Task: estimate the ωB97M-V/SMD//B3LYP-D4 with no outer waters result for aqueous [Pb(C2H6O7P2)(H2O)3] (roughly square pyramidal, singlet, ligand bound by 2 phosphoryl O, protonated at alcohol O and phosphoryl O ×2; ligand, in any protonation state: 1-hydroxyethane-1,1-diphosphonate).
Answer: lowest Wiberg bond order from Pb to the ligand's phosphoryl O 0.28, highest Wiberg bond order from Pb to the ligand's phosphoryl O 0.30, lowest Pb–H2O bond order (Wiberg) 0.16 and highest WBI among the Pb–H2O bonds 0.22